DFT results

Formula	Symmetry	Method	Magnetic anisotropy energy [meV per magnetic atom]
MgHf4Co5	P4/mmm, #123	r²SCAN with spin–orbit coupling	0.40